At the r²SCAN with HSE06 band edges level, a Ni-on-Mg substitution in Al14Mg3O24 (No. 8) (2a site at (0.17, 0, 0.42)) (remark: further charges may be stable) shows an ε(+1/0) − E_v of 1.87 eV, a donor ionization energy (+1/0) of 4.56 eV, an acceptor ionization energy (0/-1) of 5.02 eV and an E_c − ε(0/-1) of 1.41 eV.